Q: What does DD-r2SCANH with spin-orbit coupling give for Rb₂TiSb₂S₆ (space group P1̄)?
A: The Eg^dir − Eg (DD-r2SCANH) is 0.02 eV.

Q: What does r2SCAN give for CaFeAs₂ (space group P1̄)?
A: The net magnetic moment μ is 0.00 μB per atom.

Task: estimate the PBEsol+U+V (U and V by linear response) result for FeS₂O₆F₂ (space group C2).
Answer: maximum local magnetic moment (PBEsol+U+V) 3.50 Bohr magnetons

Q: What does r2SCAN give for ScCoSb (space group Pnma)?
A: The net magnetic moment μ is 0.33 μB per atom.

Task: estimate the r2SCAN result for Pt8Sb6Te2Cl3 (space group P-3m1).
Answer: cell volume per atom 26.3 A^3/atom

Q: What does HSE06 give for NaSrSb (space group P4/nmm)?
A: The calculated energy band gap is 1.56 eV.

Q: What does r2SCAN give for GdScRu₆C₂ (space group Fm3̄m)?
A: The theoretical density is 10.00 g/cm³, the atomization energy per atom is 6.33 eV per atom and the density of states at the Fermi energy is 0.47 per eV per atom.

Task: estimate the PBE result for LiTlSe₂ (space group I4̄2d).
Answer: net magnetic moment μ 0.00 μB per atom

Q: What does r2SCAN give for ordered K₀.₇₅Na₀.₂₅At (space group Pm3̄m)?
A: The theoretical density is 4.45 g/cm³ and the energy relative to the most stable decomposition products is 19 meV/atom.

Q: What does r2SCAN give for Rh₃Bi₂Se₂ (space group C2/m)?
A: The formation energy per atom is -0.37 eV per atom.

Q: What does r2SCAN give for NiCr₂S₄ (space group Fd3̄m)?
A: The formation energy per atom is -0.89 eV per atom.

Task: estimate the PBE result for MgRh2Cu (space group Fm-3m).
Answer: theoretical density 8.66 g/cm³, energy relative to the most stable decomposition products 119 meV/atom, atomization energy per atom 4.24 eV per atom and density of states at the Fermi energy 1.47 per eV per atom

Q: What does r2SCAN+rVV10 give for BaGa₂GeSe₆ (space group P1)?
A: The cell volume per atom is 26.5 A^3/atom.

Q: What does derived from G0W0 from HSE06 give for TlTeO₃F₃ (space group R3) (start: HSE06)?
A: The ΔEg (G₀W₀ − HSE06) is 1.03 eV.

Q: What does r2SCAN+U give for TiTaO₄ (space group Cmmm)?
A: The largest site-resolved magnetic moment is 0.69 Bohr magnetons and the saturation magnetisation μ_0M_s is 0.00 T.

Q: What does PBEsol+DMFT at 600 K with a fixed double counting give for YFe₂AsN (space group Cmcm) (double counting: fixed, kelvin: 600)?
A: The magnetic-ion contribution to the states at the poorer edge of the DMFT gap (0 if there is no gap or a wide band sets it) is 0.0 %.

Q: What does r2SCAN+rVV10 give for Na₂Tl₁₀O₅Cl₂ (space group P2/m)?
A: The cell volume per atom is 23.3 A^3/atom.

Task: estimate the HSE06 result for TlLu₆Sc₅O₁₈ (space group Pm).
Answer: cell volume per atom 12.2 A^3/atom

Task: estimate the r2SCAN result for K₃MnO₃Br (space group P6₃/m).
Answer: largest site-resolved magnetic moment 2.41 Bohr magnetons, saturation magnetisation μ_0M_s 0.00 T and energetic preference for ferromagnetism over the lowest-lying alternative ordering -162.7 meV per magnetic atom

Task: estimate the spin-polarised G0W0 from HSE06 result for O3-NaCrO2 (space group R-3m) (start: HSE06).
Answer: E(lowest unoccupied d) − E_CBM (G₀W₀/HSE06) 0.00 eV

Q: What does r2SCAN give for Ca₃Pt₄Ga₄ (space group I4̄3m)?
A: The net magnetic moment μ is 0.00 μB per atom.

Task: estimate the r2SCAN result for NH₄SnI₅ (space group P4̄2m) (spin-unpolarized).
Answer: formation energy per atom -0.41 eV per atom

Task: estimate the r2SCAN+rVV10 result for TlOCl (space group Pmmn).
Answer: cell volume per atom 20.9 A^3/atom

Task: estimate the r2SCAN+U result for MgCoMnF₆ (space group C2/m).
Answer: theoretical density 3.90 g/cm³ and energy relative to the most stable decomposition products 8 meV/atom

Task: estimate the PBEsol+U+V result for MgVO₂ (space group R3̄m) (element: V).
Answer: mean Hubbard parameter U from linear-response calculations 5.87 eV, metal–ligand Hubbard ⟨V⟩ (LR) 0.74 eV and d character of the VBM (PBEsol+U+V) 75 %

Q: What does r2SCAN give for KHg₂In₂ (space group I4/mmm)?
A: The formation energy per atom is -0.21 eV per atom.

Q: What does r2SCAN+U give for NaFe₁₁O₁₆ (space group Cm)?
A: The theoretical density is 4.82 g/cm³ and the energy relative to the most stable decomposition products is 36 meV/atom.

Q: What does a test of r2SCAN's magnetic order (no splitting calculated) give for brucite-type Co(OH)₂?
A: The HSE06 mean altermagnetic band splitting is 0.000 eV.

Task: estimate the r2SCAN+U result for LiMo4O8 (space group Pm).
Answer: theoretical density 5.44 g/cm³, energy relative to the most stable decomposition products 63 meV/atom and density of states at the Fermi energy 0.17 per eV per atom

In the lab, ZrAl (Cmcm) shows a formation enthalpy of -85 kJ/mol.
Q: What does r2SCAN give for ZrAl (space group P6mm)?
A: The formation energy per atom is -0.44 eV per atom.

Task: estimate the r2SCAN+rVV10 result for K₂NaInBi₂ (space group Pmc2₁).
Answer: theoretical density 5.20 g/cm³, energy relative to the most stable decomposition products 12 meV/atom, atomization energy per atom 2.29 eV per atom and density of states at the Fermi energy 0.02 per eV per atom

When ScN (Fm-3m) is measured, the formation enthalpy is -284.5 kJ/mol, or -1.474 eV/atom (single crystal, 298 K).
Q: What does r2SCAN give for rock-salt ScN (space group Fm-3m)?
A: The formation energy per atom is -2.18 eV per atom.